We ran PBEsol on HSE06 geometries on an O vacancy with added 2 H (charge +2; at the interface; nearest its centre are H at 1.2 Å, O at 1.9 Å and H at 2.1 Å) in a stack of layer of (100)-oriented o-Hf$_{0.5}$Zr$_{0.5}$O$_2$ with an amorphous SiO$_2$ underlayer (remark: atoms' shifts narrowly missed their lab check; one small model of the interface; the alloy is an ordered stand-in) and found that its initial-state O 1s binding-energy shift caused by the defect (one atom 3.1 Å from the defect's centre) is 0.72 eV, its initial-state O 1s binding-energy shift caused by the defect (one atom 3.4 Å from the defect's centre, the lower in value of 2 sorts there) is 0.39 eV, its initial-state O 1s binding-energy shift caused by the defect (one atom 3.4 Å from the defect's centre, the higher in value of 2 sorts there) is 0.55 eV, its initial-state O 1s binding-energy shift caused by the defect (one atom 3.8 Å from the defect's centre) is 0.52 eV, its initial-state O 1s binding-energy shift caused by the defect (one atom 4.0 Å from the defect's centre) is 0.58 eV and its initial-state O 1s binding-energy shift caused by the defect (one atom 4.7 Å from the defect's centre) is 0.49 eV.

We ran PBEsol on HSE06 geometries on an O dangling bond (backed by one Si) (charge 0; spin moment 1 μB; 0.7 Å into the amorphous SiO2 from the interface; nearest its centre are O at 0.0 Å, Si at 1.6 Å and O at 3.1 Å) in a stack of SiO2 on Si(111) (model 2) (remark: atoms' shifts narrowly missed their lab check; one small model of the interface; not converged with the cell's size) and found that its initial-state O 1s binding-energy shift caused by the defect (one atom 0.0 Å from the defect's centre) is -1.86 eV, its initial-state Si 2p binding-energy shift caused by the defect (one atom 1.6 Å from the defect's centre) is -0.75 eV, its initial-state O 1s binding-energy shift caused by the defect (one atom 3.1 Å from the defect's centre) is -0.63 eV, its initial-state Si 2p binding-energy shift caused by the defect (one atom 3.1 Å from the defect's centre) is 0.08 eV, its initial-state O 1s binding-energy shift caused by the defect (one atom 3.3 Å from the defect's centre) is -0.07 eV and its initial-state Si 2p binding-energy shift caused by the defect (mean over 2 atoms 3.4 Å from the defect's centre) is -0.03 eV.